Ru(0001) (bare) versus SiOCH, represented by methylated amorphous SiO2 with 2.8 Si–CH3 and 1.4 OH per nm², initial uptake of dicarbonyl(cyclopentadienyl)(ethyl)ruthenium after the inhibitor aniline (100 Pa; a full layer wherever it stays), precursor supplied at 10 Pa by transition-state theory on r²SCAN+rVV10 (no better than guessing on published processes) (remark: this method missed its lab check on sticking probabilities; first steps on ideal surfaces, not a film's selectivity; one patch of a glass that a learned potential made; the slab may have a lower form; this approach missed its lab check on selectivity; uptake on Ru(0001) may be too high; uptake on SiOCH is rough) -> log10 of the uptake selectivity for Ru(0001) over SiOCH (ratio of rates) at 150 °C 15.0, log10 of the uptake selectivity for Ru(0001) over SiOCH (ratio of rates) at 250 °C 12.3, log10 of the uptake selectivity for Ru(0001) over SiOCH (ratio of rates) at 350 °C 10.4